Computed values

Compound & Symmetry & Case & Theory & Remark & Result \\
\hline
Al2NP & P3m1 & - & r2SCAN & - & a-axis lattice constant 3.463 Å; c lattice constant 5.754 Å; ρ_calc 2.749 g/cc; avg. NN distance r_NN 2.022 Å; minimum first-shell distance around P 2.243 Å; maximum distance from P to its first-shell neighbors 2.356 Å \\
AlB2-type ScB2 & - & - & HISS & - & DOS within ~0.4 eV of E_F 0.203 states/eV per atom \\
ordered Ta0.5Nb0.5Co3Al2 & I4/mmm & -2.25% (001) biaxial strain, out-of-plane dimension fixed & PBEsol & without LO-TO splitting & maximum zone-center phonon frequency (no LO-TO splitting) 443 cm-1 \\
ordered ZnSe0.25S0.5Te0.25 & Cm & +2.4% strain applied along the [100] axis & HSE06 & - & V/N 23.1 Å3/atom \\
Sc2SbAs & R-3m & - & LDA & - & DOS within ~0.2 eV of E_F 0.197 states/eV per atom; average Fermi velocity 6.744 10⁵ m/s \\
Hf2N & P-3m1 & - & BEEF-vdW & - & DOS within ~0.2 eV of E_F 0.776 states/eV per atom; average Fermi velocity 3.028 10⁵ m/s; isotropically averaged Drude plasma energy 4.048 eV; intraband plasma frequency ω_p (E ∥ ab) 3.869 eV; c-axis Drude plasma frequency 4.383 eV; mean ρ_0 × λ over crystal directions 11.23 10⁻¹⁶ Ω m² \\
Ti3TaAl4 & C2 & - & PBEsol & - & bulk modulus B 129 GPa \\
WVP2 & Pmc21 & - & PET-MAD-S 1.6 (machine-learned potential) & - & V/N 13.9 Å3/atom \\
SbAlB2P4 & Pm & - & LDA & - & V/N 16.1 Å3/atom \\
Hg6STe5 & C222 & - & PBEsol & - & bulk modulus B 44 GPa \\
InAu2Pd & Fm-3m & - & LDA (VWN) & doubtful: it includes the strain energy of another functional's geometry & relative energy vs. the P4/mmm polymorph 68.94 meV per atom \\
SnIn2S & I-42d & - & PET-OMAD-S (machine-learned potential) & - & elastic stiffness constant C44 20.51 GPa; maximum zone-centre vibrational frequency of the computational cell 225.2 cm-1; ν_H 0.349; isotropic aggregate V_P 3.445 km s⁻¹; speed of sound (shear waves, polycrystal) 1.658 km s⁻¹; Debye temperature Θ_D from the average sound velocity 177.6 K \\
GeCl2 & P212121 & - & HSE06+BSE & - & index of refraction at 589 nm (excitons included) 2.595 \\
NiAs-type ScTe & P63/mmc & -2% strain applied along the [1-100] axis & PET-MAD-S 1.6 (machine-learned potential) & - & min. optical phonon freq. at Γ (imag. as negative) 119.3 cm-1 \\
GaAlAsSb & Pmc21 & - & PBEsol & - & E_f -0.21 eV/atom \\
Ti5Si & R32 & - & SevenNet-0 (machine-learned potential) & - & E_f -0.29 eV/atom \\